W on Hf's site in HfO2 in Pca21 (charge -1, spin 3/2, about C1 symmetry, nucleus: W with 6 O at 2.07 to 2.23 Å, part of the defect and with the most spin) was studied in HSE06 (remark: transition-metal guests' couplings missed their lab check; much of the isotropic part may be the PAW potential's error; the PAW potential made test molecules' isotropic parts too large; the electron may be partly the host's own; the orbital term is left out, and may be large; the isotropic part lacks core polarization; in a test radical the isotropic part was over 25% off the all-electron value), where its smallest-magnitude principal value of A(¹⁸³W) equals -149 MHz, its intermediate-magnitude principal value of A(¹⁸³W) equals -153 MHz and its ¹⁸³W principal hyperfine coupling constant of largest magnitude equals -160 MHz.